Computed values

ZrSiO4 [I41/amd], La on Zr's site, net spin 2 μB at charge +1 and 1 μB at charge 0 | HSE06 + one-dimensional multiphonon theory (remark: from an extrapolated curve; such values missed their lab check badly, and real capture can be far faster) | σ_p (direct multiphonon, 300 K, q = 0) 3.8e-16 cm² | σ_p (direct multiphonon, 150 K, q = 0) 1.1e-16 cm² | σ_p (direct multiphonon, 450 K, q = 0) 8.3e-16 cm² | hole capture coefficient C_p at room temperature by direct multiphonon capture, initial charge state 0 2.3e-09 cm³/s | E_a(σ_p) near 300 K, q = 0 before capture 0.05 eV
gas-phase reaction Hf(MeCp)2(CH3)2 + cyclo[OSiH2OSiH2] → Hf(OSiH2OSiH2(cyclo[C(CH3)CHCHCHCH]))(MeCp)(CH3)2, second reactant: a molecular model of a siloxane ring of two Si; surface modeled: silica | ωB97M-V//ωB97X-D3(BJ) (remark: not checked against measurements; part of the path wasn't followed, so the barrier may be higher) | activation enthalpy ΔH‡ at 298 K for the singlet pathway from isolated reactants 78.6 kJ mol⁻¹
Si vacancy with added 3 H near the interface of SiO2 on the polar faces of 4H-SiC, 0.7 Å from the SiO2/4H-SiC(0001) Si-face interface (interface 1), on the 4H-SiC side | HSE (remark: one site in one model; shallow levels aren't counted) | thermodynamically stable charge state with E_F at the 4H-SiC valence band maximum 0.00 e | stable defect charge in the n-type limit (E_F = E_CBM) of 4H-SiC -1 e
ferroelectric orthorhombic HfO2, scandium on the hafnium site neighboring an interstitial hydrogen atom (Sc_{Hf}–H_{i}), charge -1, spin 1/2, about C1 symmetry, nucleus: H with 1 O at 1.03 Å, 2 Hf at 2.32 to 2.57 Å and 1 Sc at 2.39 Å, part of the defect and with the most spin | r2SCAN on HSE06 geometries (remark: this charge is never the stable one; the electron may be partly the host's own) | A_iso(¹H) 31.3 MHz | ¹H anisotropic hyperfine constant b (A∥ = a + 2b) 21.7 MHz | net spin within the atom's Voronoi cell 0.249 electrons
reaction Pt(MeCp)(CH3)* → Pt(MeCp)* + CH3* on Pt(111) | harmonic transition-state theory on RPBE//rev-vdW-DF2 (remark: an adsorbate's ring lies on the surface, and has nearly left its metal) | log10(k_f/s⁻¹) at 200 °C 5.0 | log10(k_f/s⁻¹) at 300 °C 6.3 | log10(k_f/s⁻¹) at 400 °C 7.3
NH2/NH-terminated β-Si3N4(0001) (6.0 and 6.0 nm⁻², respectively), reaction N-H* + Ti(OEt)4 → N-Ti(OEt)3* + EtOH (first ligand exchange), simulation box cross-sectional area: 1.50 nm2 | r2SCAN+rVV10 | zero-point vibrational energy (ZPVE) correction to the barrier from the adsorbed state -0.13 eV | ΔZPE (separated reactants → transition state) -0.09 eV | ZPE contribution to the adsorption energy of the intact reactant 0.04 eV | zero-point contribution to the reaction energy, with reactants and products each at infinite separation -0.01 eV
AlN, gallium on the aluminum site neighboring a missing nitrogen atom (GaAl–VN), charge 0, spin 1/2, about C1 symmetry, nucleus: N with 3 Al at 1.86 to 1.88 Å and 1 Ga at 1.97 Å, 1.97 Å from the atom with the most spin | HSE | ¹⁴N A-tensor eigenvalue of smallest magnitude 16.3 MHz | ¹⁴N HFC principal value A_ii (second largest in magnitude) 16.4 MHz | A(¹⁴N) principal value (largest in magnitude) 23.4 MHz | core polarisation term of the ¹⁴N isotropic HFCC -1.96 MHz
ScF3(100) surface at a six-coordinate site, reaction ScBr2* + F* + HBr(g) → ScBr3* + HF(g) at a top Sc atom (originally bonded to 6 F), periodic surface cell, 1.62 nm² in area | r2SCAN+rVV10 (remark: not checked against measurements; a state may be metastable) | reaction energy for uptake of the ligand 0.65 eV